{"compound": "wurtzite gallium nitride", "system": "complex of an interstitial H atom and a Li substitutional on Ga, charge 0, spin 1/2, about Cs symmetry, nucleus: Ga with 4 N at 1.93 to 1.98 Å and 1 Li at 2.69 Å, 1.98 Å from the atom with the most spin", "method": "DD-PBE0 on HSE06 geometries", "CQ(⁶⁹Ga) [MHz]": 20.1, "atomic spin population (Voronoi partitioning) [electrons]": -0.003}
{"compound": "monoclinic gallium oxide", "system": "complex of an O interstitial and a Sn substitutional on Ga, charge 0, spin 1/2, on the Ga site with 6 O at a mean 2.00 Å, about C1 symmetry, nucleus: Ga with 6 O at 1.86 to 2.20 Å, 3.37 Å from the atom with the most spin", "method": "r2SCAN on HSE06 geometries", "remark": "this charge is never the stable one", "CQ(⁶⁹Ga) [MHz]": -24.2, "atomic spin population (Voronoi partitioning) [electrons]": -0.002}